Compound & System & Method & Remark & Result \\
\hline
t-ZrO$_2$ (101) slab in vacuum (P42/nmc, 5 cation layers) & indexed with a = 3.6 Å, b = 3.6 Å, c = 5.2 Å, coverage of 1 H$_2$O per 45 Å² on each surface & r2SCAN on r2SCAN+rVV10 geometries & not checked against measurements & energy with respect to the bulk monoclinic (P21/c) phase and isolated H$_2$O at 0 K 269.8 meV per cation; energy of the uncleaved crystal above the bulk monoclinic phase (space group P21/c) 79.8 meV per cation \\
a free-standing (010) film of 6 cation layers cut from monoclinic (P21/c) HfO2 & with 1 H2O taken up on each face per 26 Å² cell & HSE06 on r2SCAN+rVV10 geometries & not checked against measurements & energy with respect to the bulk monoclinic (P21/c) phase and isolated H$_2$O at 0 K 182.3 meV per cation \\
unsupported (100) nanosheet comprising 4 cationic layers of orthorhombic Pca21-Hf$_{0.5}$Zr$_{0.5}$O$_2$ & polar along c, Hf and Zr ordered in alternate layers, after adsorption of 2 H$_2$O on each face of the 26 Å² cell & one-shot HSE06 on r2SCAN+rVV10 orbitals and geometries & not checked against measurements & energy with respect to the bulk monoclinic (P21/c) phase and isolated H$_2$O at 0 K 77.4 meV per cation; energy of the uncleaved crystal above the bulk monoclinic phase (space group P21/c) 66.1 meV per cation \\